| Compound | Space group | System | Method | Remark | Result |
|---|---|---|---|---|---|
| ordered Cd<sub>0.2</sub>Zn<sub>0.8</sub>O | Immm | +1.5% [010] uniaxial strain | r²SCAN | - | longest center-to-vertex distance in the Cd coordination polyhedron 2.311 Å; mean ε<sub>trans</sub> -0.512 % |
| TiMn2Al | P4/mmm | - | PBEsol+SOC | - | density of states within about 0.2 eV of the Fermi energy 0.601 states/eV per atom; largest atomic spin magnetic moment 1.730 μ_B; magnitude of the largest atomic orbital magnetic moment 0.030 μ_B |
| Fe1 Ga1 Hf1 Pd1 | F-43m | - | GGA-PBEsol | not the ground state | single-crystal elastic constant C12 159.3 GPa; single-crystal elastic constant C44 72.41 GPa; largest atomic spin magnetic moment 0.975 μ_B; ν (Hill average) 0.376; longitudinal sound velocity v<sub>l</sub> (polycrystalline) 4.536 km/s; polycrystalline transverse sound velocity 2.020 km/s |
| TaTi2SiC4 | P3m1 | - | r²SCAN | - | ΔH<sub>f</sub> -0.2 eV per atom |
| C4 Hf3 Mo1 | I4/mmm | - | GGA-PBEsol | - | V/N 12 Å³ per atom |
| Li2 P2 Sn1 | P-3m1 | - | PET-MAD-S 1.6 (machine-learned potential) | - | V/N 18 Å³ per atom |
| PtCoO2 | R-3m | - | MACE-MPA-0 (machine-learned potential) | - | V/N 11 Å³ per atom |
| MgAg2GeSe4 | Ama2 | - | BEEF-vdW | - | theoretical band-gap energy 0.0 eV |
| Co2 Fe1 Mn1 Ni4 | Pmm2 | (001) in-plane biaxial strain of -3% | r²SCAN | - | longest center-to-vertex distance in the Mn coordination polyhedron 2.580 Å; strain along the (001) plane normal 4.388 % |
| Ni7 Pt1 | P-6m2 | +1.5% [11-20] uniaxial strain, lateral dimensions fixed | SevenNet-0 (machine-learned potential) | - | E<sub>strain</sub> 2.509 meV atom⁻¹; axial stress under uniaxial loading (tensile positive) 4.554 GPa |
| Al4PAsSb2 | Cm | - | HSE | - | theoretical band-gap energy 1.5 eV |
| C<sub>4</sub>H<sub>3</sub>OsO<sub>4</sub>P | Cc | with the lattice vectors of C<sub>4</sub>H<sub>3</sub>FeO<sub>4</sub>P | rev-vdW-DF2 | - | average electron effective mass 3.15 m_e |